Computed values

r2SCAN shifted to the HSE06 gap run on LaCuW2O8 (P-1) finished: refractive index (589 nm, 12° from c) = 2.09, refractive index n at 14° from [100] (λ = 589 nm) = 2.28, n (λ = 589 nm, E at 30° to b) = 2.42
r2SCAN meta-GGA run on triclinic barium oxalate (P-1, no. 2) finished: theoretical Eg (direct) = 3.72 eV
HSE06 hybrid DFT run on triclinic manganese molybdenum oxide MnMo2O8 (P-1, no. 2) finished: theoretical band gap = 3.3 eV
r2SCAN meta-GGA run on orthorhombic La-In-Sn compound La2InSn5 (Pbam, no. 55) finished: CIELAB lightness = 87, a* value = 0.00, yellowness (b*) = 4, chroma C* = 4
r2SCAN meta-GGA run on LaCo2Zn (R3m) finished: spectral width of the indefinite-permittivity range = 0.00 eV, avg. Im ε_inter for λ from 800 to 2500 nm = 31
r2SCAN+U run on triclinic NiFe3Cr2(PO4)6 (P1, no. 1) finished: electron effective mass at 4° from the a axis = 34 m_0
r2SCAN meta-GGA run on tetragonal scandium titanium tin carbide Sc2TiSnC (P4/mmm, no. 123) finished: stiffness coefficient c11 = 237 GPa, stiffness coefficient c12 = 38.2 GPa, stiffness coefficient c13 = 56.0 GPa, stiffness coefficient c33 = 270 GPa, stiffness coefficient c44 = 80.1 GPa, stiffness coefficient c66 = 73.1 GPa
r2SCAN meta-GGA run on Tutton salt Rb2Mg(SO4)2·6H2O finished: stiffness coefficient c11 = 38.2 GPa, stiffness coefficient c12 = 20.1 GPa, stiffness coefficient c13 = 22.6 GPa, stiffness coefficient c22 = 45.2 GPa, stiffness coefficient c23 = 14.6 GPa, stiffness coefficient c33 = 42.4 GPa